Calculated properties

BiZnBa<sub>2</sub>Sb (space group Cmc2<sub>1</sub>), hole transport; HSE06 with spin–orbit coupling; thermopower at 300 K for a doping level of 1e+18 cm⁻³ 331 μV K⁻¹; thermopower at 300 K for a doping level of 1e+19 cm⁻³ 160 μV K⁻¹; thermopower at 300 K for a doping level of 1e+20 cm⁻³ 67 μV K⁻¹
Sr<sub>3</sub>GeO (space group Imma), conduction-band electrons; HSE06 with spin–orbit coupling; thermopower at 300 K for a doping level of 1e+18 cm⁻³ -369 μV K⁻¹; thermopower at 300 K for a doping level of 1e+19 cm⁻³ -187 μV K⁻¹; thermopower at 300 K for a doping level of 1e+20 cm⁻³ -63 μV K⁻¹
weberite-type TaLa<sub>3</sub>O<sub>7</sub> (space group Cmcm), hole transport; r²SCAN with spin–orbit coupling; thermopower at 300 K for a doping level of 1e+18 cm⁻³ 627 μV K⁻¹; thermopower at 300 K for a doping level of 1e+19 cm⁻³ 429 μV K⁻¹; thermopower at 300 K for a doping level of 1e+20 cm⁻³ 235 μV K⁻¹; thermopower at 300 K for a doping level of 1e+21 cm⁻³ 80 μV K⁻¹
BiTeSe<sub>3</sub> (space group P2<sub>1</sub>/m), conduction-band electrons; r²SCAN with spin–orbit coupling (remark: The undoped crystal's own electrons and holes change the coefficient by 10 μV/K or more up to 10²¹ per cm³ at 300 K, up to 10²¹ at 600 K and up to 10²¹ at 900 K, and the second set's often at heavier doping and lower temperature too. Those values hang on the overlap, and on giving electrons and holes the same relaxation time. r2SCAN can close a real gap. HSE06 gives these bands no gap); thermopower at 300 K for a doping level of 1e+18 cm⁻³ -1 μV K⁻¹; thermopower at 300 K for a doping level of 1e+19 cm⁻³ -1 μV K⁻¹; thermopower at 300 K for a doping level of 1e+20 cm⁻³ -2 μV K⁻¹; thermopower at 300 K for a doping level of 1e+21 cm⁻³ -5 μV K⁻¹